Simulation summary

Ga3 Sb3 Ti10 in P-62m by r²SCAN → CIELAB lightness L* 77, CIELAB a* 1, yellowness (b*) 11, C* 11
Pd1 Ta1 Te5 in Cmcm by r²SCAN+rVV10 → CIELAB lightness L* 74, CIELAB a* 1, yellowness (b*) 7, C* 7
Ag1 Ir1 La2 Zn4 in Amm2 by r²SCAN → CIELAB lightness L* 79, CIELAB a* 0.00, yellowness (b*) 3, C* 3
Y2Co2Te in P63/mmc by r²SCAN → CIELAB lightness L* 72, CIELAB a* -1, yellowness (b*) 3, C* 3
Mg2 Mn1 N4 Ta1 in P2/m by r²SCAN → CIELAB lightness L* 61, CIELAB a* -1, yellowness (b*) -6, C* 6
TiAu6In2 in C2/m by r²SCAN → CIELAB lightness L* 84, CIELAB a* -1, yellowness (b*) 5, C* 5
Co2 Ir1 Si1 in F-43m by r²SCAN → CIELAB lightness L* 77, CIELAB a* -5, yellowness (b*) -4, C* 6
Ir7 Mg4 P6 in Im-3m by r²SCAN → CIELAB lightness L* 76, CIELAB a* -2, yellowness (b*) 3, C* 4
Mg4Sn in Imma by r²SCAN → CIELAB lightness L* 92, CIELAB a* 0.00, yellowness (b*) -1, C* 1
Ag1 Ca4 Ir1 in C2/c by r²SCAN → CIELAB lightness L* 80, CIELAB a* -1, yellowness (b*) 10, C* 10
Ag2 Ba3 In4 in C2/m by r²SCAN → CIELAB lightness L* 78, CIELAB a* 1, yellowness (b*) 4, C* 4
B1 C1 Hf2 in Cmcm by r²SCAN → CIELAB lightness L* 72, CIELAB a* 0.00, yellowness (b*) 4, C* 4
TaV5Ir2 in P-4m2 by r²SCAN → CIELAB lightness L* 85, CIELAB a* -1, yellowness (b*) 3, C* 3
Ca1 In1 Y1 in P3m1 by r²SCAN → CIELAB lightness L* 74, CIELAB a* 1, yellowness (b*) 5, C* 5
Hf2 Pt1 Rh1 in Pmc21 by r²SCAN → CIELAB lightness L* 74, CIELAB a* 1, yellowness (b*) -2, C* 2
Y2Au4Al in R-3m by r²SCAN → CIELAB lightness L* 76, CIELAB a* 1, yellowness (b*) 6, C* 6
Al2 Ga1 Ni3 in P4/mmm by r²SCAN → CIELAB lightness L* 67, CIELAB a* -3, yellowness (b*) -11, C* 11
In3 Mg6 Sr2 in P-62m by r²SCAN → CIELAB lightness L* 80, CIELAB a* 2, yellowness (b*) -4, C* 4
Ga1 Hf3 in Pm-3m by r²SCAN → CIELAB lightness L* 82, CIELAB a* 1, yellowness (b*) 7, C* 7
Ba1 Ir1 Si1 in Cmce by r²SCAN → CIELAB lightness L* 67, CIELAB a* 4, yellowness (b*) 0.00, C* 4
Ba1 Cu1 Ge1 Si2 Sr1 in Fmmm by r²SCAN → CIELAB lightness L* 71, CIELAB a* -3, yellowness (b*) 0.00, C* 3
Cu4 La3 Ni2 in C2/m by r²SCAN → CIELAB lightness L* 79, CIELAB a* 1, yellowness (b*) 0.00, C* 1
Ag2 Ca8 Pt1 in C2/m by r²SCAN → CIELAB lightness L* 84, CIELAB a* -2, yellowness (b*) 9, C* 9
Ni5 Ti3 in P4/mmm by r²SCAN → CIELAB lightness L* 77, CIELAB a* -1, yellowness (b*) -5, C* 5
Ni9 Si2 V1 in P4/mmm by r²SCAN → CIELAB lightness L* 86, CIELAB a* -2, yellowness (b*) 4, C* 4
Pd1 Si3 Sr2 in P6/mmm by r²SCAN → CIELAB lightness L* 68, CIELAB a* -7, yellowness (b*) 3, C* 8
Ba1 Cu1 Mg3 in Pm-3m by r²SCAN → CIELAB lightness L* 79, CIELAB a* 3, yellowness (b*) -2, C* 4
Ag1 Mg1 Sr1 Zn2 in Imm2 by r²SCAN → CIELAB lightness L* 89, CIELAB a* 5, yellowness (b*) 9, C* 10
As2 Dy1 Ni4 in P42/mnm by r²SCAN → CIELAB lightness L* 75, CIELAB a* 3, yellowness (b*) 5, C* 6
Ag2 Mg3 Pd1 in P4/mmm by r²SCAN → CIELAB lightness L* 87, CIELAB a* 2, yellowness (b*) 0.00, C* 2
NbCuGa in Amm2 by r²SCAN → CIELAB lightness L* 79, CIELAB a* 0.00, yellowness (b*) 7, C* 7
Au3Zn13 in Amm2 by r²SCAN → CIELAB lightness L* 94, CIELAB a* -1, yellowness (b*) 3, C* 3